{"formula": "VWMo2Si8", "sg": "Cmm2, No. 35", "case": "(010) face, 3.9 Å film", "xc": "HSE06", "mean density of states in a window of roughly ±0.2 eV centred on EF [states/eV per atom]": 0.807}
{"formula": "WV2O6", "sg": "P4_2/mnm, No. 136", "case": "(001) face, 17.2 Å film", "xc": "r²SCAN", "mean density of states in a window of roughly ±0.2 eV centred on EF [states/eV per atom]": 0.316, "largest single-site spin moment (m_max) [μ_B]": 1.671}
{"formula": "Pd4Au5", "case": "slab model of the (001) surface, about 12 Å thick ({100} on the underlying cubic axes), with Zn for the outermost Au", "xc": "HSE12", "mean density of states in a window of roughly ±0.2 eV centred on EF [states/eV per atom]": 0.236}
{"formula": "InGa2Sn", "sg": "P4/nmm, No. 129", "case": "(100) face, 4.9 Å film", "xc": "r²SCAN", "remark": "doubtful", "mean density of states in a window of roughly ±0.2 eV centred on EF [states/eV per atom]": 0.465}
{"formula": "CaPdAuAg", "sg": "I-4m2, No. 119", "case": "(100) face, 8.3 Å film", "xc": "PBEsol", "mean density of states in a window of roughly ±0.2 eV centred on EF [states/eV per atom]": 0.399}
{"formula": "W7Ag", "sg": "Cmmm", "case": "(100) surface, 6.3 Å film", "xc": "HSE06", "mean density of states in a window of roughly ±0.2 eV centred on EF [states/eV per atom]": 0.638}
{"formula": "TiIr5", "sg": "Cmmm, No. 65", "case": "(010) face, 11.6 Å film", "xc": "optPBE-vdW", "mean density of states in a window of roughly ±0.2 eV centred on EF [states/eV per atom]": 1.001}
{"formula": "Nb2MoCo", "sg": "Fm-3m, No. 225", "xc": "HSE06", "mean density of states in a window of roughly ±0.2 eV centred on EF [states/eV per atom]": 0.500, "spin polarization near EF [%]": 38.97, "largest single-site spin moment (m_max) [μ_B]": 1.815}